First-principles data

RPBE//rev-vdW-DF2 predicts that the reaction Ru(cymene)(chd)* → Ru(cyclo[C(CH(CH3)2)CHCHC(CH2)CHCH])(chd)* + H* on Ru(0001) (chd: 1,3-cyclohexadiene, cymene: p-cymene) (remark: this method puts whole depositions too far uphill) has an energy change of the surface reaction, each species adsorbed on its own of -1.75 eV.

optB88-vdW//r2SCAN+rVV10 gives the reaction [C6H5N]H* + SiH2(NEt2)2 → [C6H5N]SiH2(NEt2)* + HNEt2 (SiH2(NEt2)2 = bis(diethylamino)silane) at a full inhibitor layer of aniline (bound by aniline → C6H6N* + ½ H2; 2.6 per nm²) on bare Mo(110) (1.54 nm² cell) (remark: not checked against measurements) a final-state energy with products adsorbed, relative to reactants at infinite separation of -0.41 eV and a ΔE, separated reactants → separated products of 0.00 eV.